Calculated properties

InGa<sub>2</sub>Ge (R-3m) was studied in r2SCAN, where its occupation n_5s per In atom equals 1.3, its centroid of the occupied In 5s PDOS (E<sub>F</sub> = 0) equals -4.65 eV, its occupation n_5p per In atom equals 1.5, its centroid of the occupied In 5p PDOS (E<sub>F</sub> = 0) equals -3.62 eV, its occupation n_4s per Ga atom equals 1.2 and its centroid of the occupied Ga 4s PDOS (E<sub>F</sub> = 0) equals -5.75 eV. Within r2SCAN, HfZrTiNi3PdAs4 (Pm) is found to have an occupation n_4p per As atom of 3.8 and a centroid of the occupied As 4p PDOS (E<sub>F</sub> = 0) of -4.40 eV.